isolated neutral K–Hg atom pair, lowest electronic state found, relative to the separate atoms / scalar-relativistic PBE0 (remark: not checked against measurements) / interatomic potential energy U(r) at r = 0.7 Å: 699.9 eV / interatomic potential energy U(r) at r = 0.8 Å: 420.4 eV / interatomic potential energy U(r) at r = 0.9 Å: 261.7 eV / interatomic potential energy U(r) at r = 1 Å: 168.9 eV / interatomic potential energy U(r) at r = 1.1 Å: 112.0 eV / interatomic potential energy U(r) at r = 1.2 Å: 75.69 eV
gaseous C2H3, name: vinyl radical / CCSD(T)//ωB97X-D3(BJ) (remark: not checked against measurements) / IE_v: 9.54 eV / EA_v: 0.12 eV / VDE of the anion: 1.13 eV
gas-phase reaction Se(OMe)2 + H2O → Se(OH)(OMe) + MeOH / PBE0-D3(BJ) (remark: not checked against measurements; the barrier from the reactants' complex may be much higher) / Δ‡H (one step, 298 K, from separated reactants): 105.9 kJ mol⁻¹ / ΔS^‡ of the elementary step at 298 K and 1 bar, vs. separated reactants: -154 J/(mol K)
c-Si, substitutional Au, charge +1, spin 1, about Cs symmetry, nucleus: Si with 4 Si at 2.35 to 2.36 Å, 5.95 Å from the atom with the most spin, mean of 2 alike / HSE06 (remark: the ground state is unsure; the isotropic part lacks core polarization) / ²⁹Si Fermi contact term: -7.77 MHz / axial spin-dipolar term b of the ²⁹Si A-tensor (A∥ = a_iso + 2b): -2.09 MHz
tetragonal (P42/nmc) ZrO2 with Sr on 3.12% of the cation sites and compensating vacancies on 1.56% of the O sites, clamped to the polar phase's (001) plane at +1% biaxial strain, in its own lowest orientation, one quasi-random Zr31SrO63 cell / r2SCAN+rVV10 (remark: this method missed its lab check; the tetragonal cell is distorted, and is tetragonal only on average; linear only in small fields; functionals disagree widely) / average clamped static dielectric constant: 63.7 / static κ normal to the film at fixed strain, in-plane fourfold axis: 51.0 / lowest eigenvalue of the clamped static dielectric tensor: 19.9 / ε2^S (static, ε1^S ≤ ε2^S ≤ ε3^S, principal values): 48.7 / maximum principal value of the clamped static dielectric tensor (constant strain): 122.5
orthorhombic HfAl [#63], migration of a lattice Hf atom into a neighboring V_Hf site, 3.25 Å jump with fractional vector 1, 0, 0 / PBEsol + a wind-force scattering model (remark: the same calculation in r2SCAN missed its lab check; its sign is often wrong in transition metals) / electron-wind coefficient K = Z*_wind ρ for current along the jump (negative for a push along the electron flow): 98 μΩ cm
clean Cu(111), reaction C2F3O2* → CF3* + CO2 at a full inhibitor layer of CF3COOH (bound by CF3COOH → C2O2F3* + ½ H2; 6.1 per nm²), 1.48 nm² cell / optB88-vdW//r2SCAN+rVV10 (remark: r2SCAN+rVV10 missed its lab check on layers' densities and losses; other bonds change too; the gaseous product is hardly bound there) / reaction energy with products adsorbed: 2.09 eV
amorphous SiO₂ surface with an OH density of 4.1 nm⁻², reaction O-H* + Ru(chd)(CO)3 → O-Ru(CO)3(chd·H)* (Ru(chd)(CO)3 = tricarbonyl(1,3-cyclohexadiene)ruthenium) at a full inhibitor layer of trimethoxy(propyl)silane (bound by Si(nPr)(OMe)3 + H* → SiC5H13O2* + CH4O; 2.8 per nm²), 1.45 nm² cell, gas at 10 Pa / transition-state theory on optB88-vdW//r2SCAN+rVV10 (remark: not checked against measurements; from a constrained structure, not a true saddle; one patch of a glass that a learned potential made; the slab has a lower form; with estimated vibrations) / decadic logarithm of the rate coefficient in s⁻¹ for reaction out of the adsorbed state at 250 °C: -43.9
Si2ON2 [Cmc21], Sn on Si's site, with the pure elements as reservoirs / r2SCAN with HSE06 band edges (remark: not converged with the cell's size; not checked against measurements) / midgap formation energy: 4.65 eV / most stable charge state with the Fermi level at midgap: 0.00 e
electron-attachment-induced fragmentation of an isolated (CF₃)₂CHOH molecule into isomerized CF₃CHOH⁻ and CF₃, parent molecule: hexafluoroisopropanol / B2GP-PLYP-D3(BJ)//ωB97X-D3(BJ) (remark: not checked against measurements) / 0 K thermochemical threshold energy: 1.27 eV
reaction TaF* + H* → Ta* + HF* on N-terminated ε-TaN(10-11) / rev-vdW-DF2 (remark: freeing the products takes more than this barrier; a reactant or product has no intact minimum) / Ta-F separation at the saddle point for the dissociating bond: 3.51 angstrom / F-H separation at the saddle point for the nascent bond: 0.97 angstrom / magnitude of the imaginary vibrational wavenumber at the saddle point, slab kept rigid: 51 1/cm / net QTAIM charge on the adsorbate in the transition state: 0.69 e / zero-point vibrational energy correction to the forward reaction barrier: 0.01 eV
Si-terminated CoSi₂(111) slab with Cl substituted at one Si site 4.5 Å below the surface / rev-vdW-DF2 (remark: this method missed its lab check on pure metals; the thin clean slab is slightly more stable with its upper planes slid) / Cl_Si defect formation energy with chemical potentials fixed by gas-phase HCl minus ½ H₂ for Cl and the elemental solid for Si: 2.96 eV / solute segregation energy (zero at the corresponding site 6.1 Å deep, negative where this site is more stable): -0.02 eV
α-Ga2O3 [R-3c], interstitial H / DD-RSH-CAM + a hydrogenic model with r2SCAN's band mass (remark: the host's gap may be too wide; this method missed its lab check) / ε(+/0) − Ev: 5.89 eV / Ec − ε(+/0): 0.02 eV
third transition state in the aqueous cleavage of the Si-O bond of Si(OSiH3)F2-OSiH3 (a cluster model of SiO2) by HF2⁻ with NH4⁺, 3 further explicit waters, etchant at 1 mol/L, its parts already together, associative path; at this point: Si-O breaks / ωB97M-V/SMD//B3LYP-D4 / WBI(Si–O_leaving): 0.05 / IAO partial charge of the central Si: 2.03 e / intrinsic atomic orbital (IAO) charge of the departing oxygen: -0.90 e
a-Si:H with 10 at.% H (H₁₂Si₁₀₈ model), reaction Si-Si + NH3 → Si-NH2 + H-Si of one molecule with one Si-Si bond, at one 2.37 Å bond picked as typical, with the attacked Si bonded to 4 Si, and the leaving Si to 4 Si at angles of 90°, 96° and 116° to the bond, before the molecule comes / r2SCAN+rVV10 (remark: a learned potential made the glass) / atoms-in-molecules (AIM) charge on the Si undergoing attack: 0.00 e / leaving Si Bader charge: 0.03 e
amorphous 5:1:3 indium-gallium-zinc oxide, O atom (bonded to 3 In; to 4 In without the defect; 2.99 Å from the defect) at interstitial H (charge -1; as a hydroxyl; nearest metals Ga at 2.4 Å, Ga at 2.6 Å, Zn at 2.6 Å, In at 2.7 Å and In at 2.8 Å) / r2SCAN (remark: not checked against measurements; a learned potential made the glass; it may ionize in a larger cell; metals trap two of the electrons, and in HSE06 such forms are almost never as stable as charge +1; includes a lasting rearrangement of the glass; without the cell's charged background, about 0.2 eV higher per unit of positive charge; with the core hole its sign may differ) / initial-state contribution to the O 1s binding energy shift from the average over O atoms in the defect-free film: -0.57 eV / initial-state ΔBE(O 1s) vs. the same atom without the defect: -0.88 eV
transition state for the gas-phase reaction of SiCl(CH₃)₃ with SiH₃NHSiH₃ to give Si(CH₃)₃(N(SiH₃)₂) and HCl, singlet path; second reactant: a molecular model of an imide bridge; surface modeled: silicon nitride / ωB97X-D3(BJ) / magnitude of the imaginary vibrational frequency: 129 1/cm / sum of Hirshfeld charges on the atoms of the first reactant: -0.21 e
bare Pt(111), one impact of a neutral 6.8 eV Xe atom, incident at 30° from the normal, on a line that passes 1.38 Å from Pt at the top and 1.69 Å from Pt at the top, slab at 0 K, at the moment of the greatest force on the projectile / RPBE on r2SCAN geometries (remark: not checked against measurements; one trajectory, not a mean) / potential energy U, with U = 0 for the slab at rest and the projectile infinitely far away: 4.78 eV
4-layer stack of BN in Ab Ba Ac Ca stacking, sites lettered from the bottom, anions in capitals / HSE06 on r2SCAN+rVV10 geometries (remark: not checked against measurements) / calculated bandgap energy: 5.54 eV
atomic Cl on Ir(111) / RPBE//rev-vdW-DF2 (remark: the same calculation in rev-vdW-DF2 missed its lab check) / chemisorption or physisorption energy (negative if bound): -2.56 eV / E_form using HCl gas and H₂ gas as references: -0.36 eV
an adatom of Se on free-standing monolayer 2H-MoTe2 / HSE06 (remark: the defect holds the carrier little better than the perfect sheet does; a charge is only barely stable; such values missed their lab check) / ε(0/−) − Ev: 1.50 eV / Ec − ε(0/−): 0.06 eV / Fermi-level position of the 0/-1 charge-state transition, with the vacuum level as zero: -3.71 eV
cubic diamond (C), substitutional Ni, net spin 0 μB at charge +2 and 1 μB at charge +1 / HSE06 (remark: such values missed their lab check) / reorganisation energy λ for q = +2, starting at the q = +1 equilibrium geometry: 0.25 eV / Huang-Rhys parameter for charge state +2, from the relaxed geometry of charge state +1: 5.6 / effective phonon energy ħΩ in charge state +2, along the +2/+1 configuration coordinate: 44 meV / reorganisation energy λ for q = +1, starting at the q = +2 equilibrium geometry: 0.24 eV / Huang-Rhys parameter for charge state +1, from the relaxed geometry of charge state +2: 5.4 / effective phonon energy ħΩ in charge state +1, along the +2/+1 configuration coordinate: 44 meV
an adlayer of atomic I on Si-terminated HfSi(210) (axes b < c < a), 1.07 nm² cell / rev-vdW-DF2 (remark: not checked against measurements) / ΔEf per adsorbate at 0.9 nm^-2 vs. I2(g), mean: -1.82 eV / ΔEf per adsorbate at 1.9 nm^-2 vs. I2(g), mean: -1.82 eV / ΔEf per adsorbate at 2.8 nm^-2 vs. I2(g), mean: -1.82 eV / ΔEf per adsorbate at 3.7 nm^-2 vs. I2(g), mean: -1.83 eV / ΔEf per adsorbate at 4.7 nm^-2 vs. I2(g), mean: -1.75 eV / ΔEf per adsorbate at 5.6 nm^-2 vs. I2(g), mean: -1.72 eV
5-layer stack of MoS2 in AbA BcB AbA BaB CbC stacking, sites lettered from the bottom, anions in capitals / rev-vdW-DF2 (remark: not checked against measurements) / site-averaged electrostatic potential difference φ_2 − φ_1 (layers indexed bottom to top): -51.2 mV / site-averaged electrostatic potential difference φ_3 − φ_2 (layers indexed bottom to top): 60.0 mV / site-averaged electrostatic potential difference φ_4 − φ_3 (layers indexed bottom to top): 1.3 mV / site-averaged electrostatic potential difference φ_5 − φ_4 (layers indexed bottom to top): 53.0 mV